Simulation summary

Task: estimate the G0W0@ωB97X-D3(BJ)//ωB97X-D3(BJ) result for gaseous GeCl(NH2)3 (name: triaminochlorogermane) (remark: not checked against measurements).
Answer: binding energy of the occupied level numbered 7 from the HOMO, degenerate sets counted once 24.5 eV, binding energy of the occupied level numbered 8 from the HOMO, degenerate sets counted once 26.7 eV and binding energy of the occupied level numbered 9 from the HOMO, degenerate sets counted once 27.5 eV

Q: What does G0W0@ωB97X-D3(BJ)//ωB97X-D3(BJ) give for gaseous SiH3O (name: siloxy radical) (remark: not checked against measurements)?
A: The binding energy of the occupied level numbered 7 from the HOMO, degenerate sets counted once is 14.4 eV, the binding energy of the occupied level numbered 8 from the HOMO, degenerate sets counted once is 14.6 eV, the binding energy of the occupied level numbered 9 from the HOMO, degenerate sets counted once is 15.6 eV, the binding energy of the occupied level numbered 10 from the HOMO, degenerate sets counted once is 18.5 eV, the binding energy of the occupied level numbered 11 from the HOMO, degenerate sets counted once is 29.4 eV and the binding energy of the occupied level numbered 12 from the HOMO, degenerate sets counted once is 31.3 eV.

Task: estimate the G0W0@ωB97X-D3(BJ)//ωB97X-D3(BJ) result for gaseous Cu(NHMe) (name: (methylamido)copper) (remark: not checked against measurements).
Answer: binding energy of the occupied level numbered 7 from the HOMO, degenerate sets counted once 14.1 eV, binding energy of the occupied level numbered 8 from the HOMO, degenerate sets counted once 15.0 eV, binding energy of the occupied level numbered 9 from the HOMO, degenerate sets counted once 20.6 eV and binding energy of the occupied level numbered 10 from the HOMO, degenerate sets counted once 25.6 eV

Task: estimate the G0W0@ωB97X-D3(BJ)//ωB97X-D3(BJ) result for gaseous Ti(MeCp)I3 (name: triiodo(methylcyclopentadienyl)titanium) (remark: not checked against measurements).
Answer: binding energy of the occupied level numbered 7 from the HOMO, degenerate sets counted once 10.6 eV, binding energy of the occupied level numbered 8 from the HOMO, degenerate sets counted once 10.9 eV, binding energy of the occupied level numbered 9 from the HOMO, degenerate sets counted once 13.4 eV, binding energy of the occupied level numbered 10 from the HOMO, degenerate sets counted once 13.7 eV, binding energy of the occupied level numbered 11 from the HOMO, degenerate sets counted once 14.0 eV and binding energy of the occupied level numbered 12 from the HOMO, degenerate sets counted once 14.4 eV

Q: What does G0W0@ωB97X-D3(BJ)//ωB97X-D3(BJ) give for gaseous GeH3(NEt2) (name: (diethylamino)germane)?
A: The binding energy of the occupied level numbered 7 from the HOMO, degenerate sets counted once is 13.2 eV, the binding energy of the occupied level numbered 8 from the HOMO, degenerate sets counted once is 13.7 eV, the binding energy of the occupied level numbered 9 from the HOMO, degenerate sets counted once is 14.4 eV, the binding energy of the occupied level numbered 10 from the HOMO, degenerate sets counted once is 15.6 eV, the binding energy of the occupied level numbered 11 from the HOMO, degenerate sets counted once is 16.0 eV and the binding energy of the occupied level numbered 12 from the HOMO, degenerate sets counted once is 17.8 eV.

Task: estimate the G0W0@ωB97X-D3(BJ)//ωB97X-D3(BJ) result for gaseous BCl3(NMe3) (name: trichloro(trimethylamine)boron).
Answer: binding energy of the occupied level numbered 7 from the HOMO, degenerate sets counted once 14.4 eV, binding energy of the occupied level numbered 8 from the HOMO, degenerate sets counted once 14.6 eV, binding energy of the occupied level numbered 9 from the HOMO, degenerate sets counted once 15.6 eV, binding energy of the occupied level numbered 10 from the HOMO, degenerate sets counted once 16.1 eV, binding energy of the occupied level numbered 11 from the HOMO, degenerate sets counted once 17.4 eV and binding energy of the occupied level numbered 12 from the HOMO, degenerate sets counted once 18.6 eV

Task: estimate the G0W0@ωB97X-D3(BJ)//ωB97X-D3(BJ) result for gaseous NbCl3 (name: niobium trichloride) (remark: not checked against measurements).
Answer: binding energy of the occupied level numbered 7 from the HOMO, degenerate sets counted once 12.9 eV, binding energy of the occupied level numbered 8 from the HOMO, degenerate sets counted once 13.4 eV, binding energy of the occupied level numbered 9 from the HOMO, degenerate sets counted once 13.7 eV, binding energy of the occupied level numbered 10 from the HOMO, degenerate sets counted once 14.1 eV, binding energy of the occupied level numbered 11 from the HOMO, degenerate sets counted once 24.7 eV and binding energy of the occupied level numbered 12 from the HOMO, degenerate sets counted once 25.3 eV

Task: estimate the G0W0@ωB97X-D3(BJ)//ωB97X-D3(BJ) result for gaseous Nb(OMe) (name: methoxoniobium) (remark: not checked against measurements).
Answer: binding energy of the occupied level numbered 7 from the HOMO, degenerate sets counted once 15.3 eV, binding energy of the occupied level numbered 8 from the HOMO, degenerate sets counted once 15.5 eV, binding energy of the occupied level numbered 9 from the HOMO, degenerate sets counted once 21.8 eV, binding energy of the occupied level numbered 10 from the HOMO, degenerate sets counted once 29.8 eV, binding energy of the occupied level numbered 11 from the HOMO, degenerate sets counted once 37.8 eV and binding energy of the occupied level numbered 12 from the HOMO, degenerate sets counted once 39.3 eV

Task: estimate the G0W0@ωB97X-D3(BJ)//ωB97X-D3(BJ) result for gaseous Pt(CO)4 (name: tetracarbonylplatinum) (remark: not checked against measurements).
Answer: binding energy of the occupied level numbered 7 from the HOMO, degenerate sets counted once 35.3 eV

Q: What does G0W0@ωB97X-D3(BJ)//ωB97X-D3(BJ) give for gaseous PdF4 (name: palladium tetrafluoride) (remark: not checked against measurements)?
A: The binding energy of the occupied level numbered 7 from the HOMO, degenerate sets counted once is 15.0 eV, the binding energy of the occupied level numbered 8 from the HOMO, degenerate sets counted once is 15.3 eV, the binding energy of the occupied level numbered 9 from the HOMO, degenerate sets counted once is 16.2 eV, the binding energy of the occupied level numbered 10 from the HOMO, degenerate sets counted once is 16.5 eV, the binding energy of the occupied level numbered 11 from the HOMO, degenerate sets counted once is 18.2 eV and the binding energy of the occupied level numbered 12 from the HOMO, degenerate sets counted once is 18.5 eV.

Q: What does G0W0@ωB97X-D3(BJ)//ωB97X-D3(BJ) give for gaseous Y(OH)(OEt)2 (name: diethoxo(hydroxo)yttrium) (remark: not checked against measurements)?
A: The binding energy of the occupied level numbered 7 from the HOMO, degenerate sets counted once is 15.3 eV, the binding energy of the occupied level numbered 8 from the HOMO, degenerate sets counted once is 15.7 eV, the binding energy of the occupied level numbered 9 from the HOMO, degenerate sets counted once is 19.7 eV, the binding energy of the occupied level numbered 10 from the HOMO, degenerate sets counted once is 23.4 eV, the binding energy of the occupied level numbered 11 from the HOMO, degenerate sets counted once is 28.6 eV and the binding energy of the occupied level numbered 12 from the HOMO, degenerate sets counted once is 29.4 eV.

Q: What does G0W0@ωB97X-D3(BJ)//ωB97X-D3(BJ) give for gaseous HfCl(OMe)2 (name: chlorodimethoxohafnium) (remark: not checked against measurements)?
A: The binding energy of the occupied level numbered 7 from the HOMO, degenerate sets counted once is 15.5 eV, the binding energy of the occupied level numbered 8 from the HOMO, degenerate sets counted once is 15.8 eV, the binding energy of the occupied level numbered 9 from the HOMO, degenerate sets counted once is 15.8 eV, the binding energy of the occupied level numbered 10 from the HOMO, degenerate sets counted once is 16.1 eV, the binding energy of the occupied level numbered 11 from the HOMO, degenerate sets counted once is 22.3 eV and the binding energy of the occupied level numbered 12 from the HOMO, degenerate sets counted once is 23.8 eV.

Task: estimate the G0W0@ωB97X-D3(BJ)//ωB97X-D3(BJ) result for gaseous 4-MeC6H4NH2 (name: 4-methylaniline).
Answer: binding energy of the occupied level numbered 7 from the HOMO, degenerate sets counted once 13.4 eV, binding energy of the occupied level numbered 8 from the HOMO, degenerate sets counted once 14.3 eV, binding energy of the occupied level numbered 9 from the HOMO, degenerate sets counted once 14.3 eV, binding energy of the occupied level numbered 10 from the HOMO, degenerate sets counted once 14.9 eV, binding energy of the occupied level numbered 11 from the HOMO, degenerate sets counted once 15.6 eV and binding energy of the occupied level numbered 12 from the HOMO, degenerate sets counted once 17.1 eV

Q: What does G0W0@ωB97X-D3(BJ)//ωB97X-D3(BJ) give for gaseous TaF4(NHMe) (name: tetrafluoro(methylamido)tantalum) (remark: not checked against measurements)?
A: The binding energy of the occupied level numbered 7 from the HOMO, degenerate sets counted once is 15.8 eV, the binding energy of the occupied level numbered 8 from the HOMO, degenerate sets counted once is 15.8 eV, the binding energy of the occupied level numbered 9 from the HOMO, degenerate sets counted once is 16.2 eV, the binding energy of the occupied level numbered 10 from the HOMO, degenerate sets counted once is 16.7 eV, the binding energy of the occupied level numbered 11 from the HOMO, degenerate sets counted once is 17.4 eV and the binding energy of the occupied level numbered 12 from the HOMO, degenerate sets counted once is 17.6 eV.

Task: estimate the G0W0@ωB97X-D3(BJ)//ωB97X-D3(BJ) result for gaseous CoCp(py) (name: (cyclopentadienyl)(pyridine)cobalt) (remark: not checked against measurements).
Answer: binding energy of the occupied level numbered 7 from the HOMO, degenerate sets counted once 7.8 eV, binding energy of the occupied level numbered 8 from the HOMO, degenerate sets counted once 8.8 eV, binding energy of the occupied level numbered 9 from the HOMO, degenerate sets counted once 9.0 eV, binding energy of the occupied level numbered 10 from the HOMO, degenerate sets counted once 10.3 eV, binding energy of the occupied level numbered 11 from the HOMO, degenerate sets counted once 11.2 eV and binding energy of the occupied level numbered 12 from the HOMO, degenerate sets counted once 11.3 eV

Task: estimate the G0W0@ωB97X-D3(BJ)//ωB97X-D3(BJ) result for gaseous ZrH2 (name: zirconium dihydride) (remark: not checked against measurements).
Answer: binding energy of the occupied level numbered 7 from the HOMO, degenerate sets counted once 37.3 eV

Q: What does G0W0@ωB97X-D3(BJ)//ωB97X-D3(BJ) give for gaseous CF3COF (name: trifluoroacetyl fluoride)?
A: The binding energy of the occupied level numbered 7 from the HOMO, degenerate sets counted once is 18.5 eV and the binding energy of the occupied level numbered 8 from the HOMO, degenerate sets counted once is 18.8 eV.

Task: estimate the G0W0@ωB97X-D3(BJ)//ωB97X-D3(BJ) result for gaseous Si(NMe2) (name: (dimethylamido)silicon) (remark: not checked against measurements).
Answer: binding energy of the occupied level numbered 7 from the HOMO, degenerate sets counted once 14.3 eV, binding energy of the occupied level numbered 8 from the HOMO, degenerate sets counted once 15.7 eV, binding energy of the occupied level numbered 9 from the HOMO, degenerate sets counted once 16.0 eV, binding energy of the occupied level numbered 10 from the HOMO, degenerate sets counted once 17.0 eV, binding energy of the occupied level numbered 11 from the HOMO, degenerate sets counted once 17.2 eV and binding energy of the occupied level numbered 12 from the HOMO, degenerate sets counted once 21.0 eV

Q: What does G0W0@ωB97X-D3(BJ)//ωB97X-D3(BJ) give for gaseous PFBr (name: bromofluorophosphorus) (remark: not checked against measurements)?
A: The binding energy of the occupied level numbered 7 from the HOMO, degenerate sets counted once is 15.9 eV, the binding energy of the occupied level numbered 8 from the HOMO, degenerate sets counted once is 16.4 eV, the binding energy of the occupied level numbered 9 from the HOMO, degenerate sets counted once is 16.4 eV, the binding energy of the occupied level numbered 10 from the HOMO, degenerate sets counted once is 16.9 eV, the binding energy of the occupied level numbered 11 from the HOMO, degenerate sets counted once is 17.0 eV and the binding energy of the occupied level numbered 12 from the HOMO, degenerate sets counted once is 20.3 eV.

Task: estimate the G0W0@ωB97X-D3(BJ)//ωB97X-D3(BJ) result for gaseous InO (name: indium monoxide) (remark: not checked against measurements).
Answer: binding energy of the occupied level numbered 7 from the HOMO, degenerate sets counted once 13.0 eV, binding energy of the occupied level numbered 8 from the HOMO, degenerate sets counted once 24.3 eV, binding energy of the occupied level numbered 9 from the HOMO, degenerate sets counted once 24.9 eV, binding energy of the occupied level numbered 10 from the HOMO, degenerate sets counted once 26.7 eV and binding energy of the occupied level numbered 11 from the HOMO, degenerate sets counted once 28.6 eV

Task: estimate the G0W0@ωB97X-D3(BJ)//ωB97X-D3(BJ) result for gaseous GeF(OH) (name: fluoro(hydroxo)germanium) (remark: not checked against measurements).
Answer: binding energy of the occupied level numbered 7 from the HOMO, degenerate sets counted once 31.2 eV and binding energy of the occupied level numbered 8 from the HOMO, degenerate sets counted once 35.7 eV

Task: estimate the G0W0@ωB97X-D3(BJ)//ωB97X-D3(BJ) result for gaseous Zr(NMe2)3(OSiH3) (name: tris(dimethylamido)(siloxo)zirconium) (remark: not checked against measurements).
Answer: binding energy of the occupied level numbered 7 from the HOMO, degenerate sets counted once 13.7 eV, binding energy of the occupied level numbered 8 from the HOMO, degenerate sets counted once 13.8 eV, binding energy of the occupied level numbered 9 from the HOMO, degenerate sets counted once 15.0 eV, binding energy of the occupied level numbered 10 from the HOMO, degenerate sets counted once 15.4 eV, binding energy of the occupied level numbered 11 from the HOMO, degenerate sets counted once 15.8 eV and binding energy of the occupied level numbered 12 from the HOMO, degenerate sets counted once 17.4 eV

Q: What does G0W0@ωB97X-D3(BJ)//ωB97X-D3(BJ) give for gaseous SiCl2(NH2)2 (name: diaminodichlorosilane)?
A: The binding energy of the occupied level numbered 7 from the HOMO, degenerate sets counted once is 14.7 eV, the binding energy of the occupied level numbered 8 from the HOMO, degenerate sets counted once is 15.2 eV, the binding energy of the occupied level numbered 9 from the HOMO, degenerate sets counted once is 17.5 eV and the binding energy of the occupied level numbered 10 from the HOMO, degenerate sets counted once is 18.3 eV.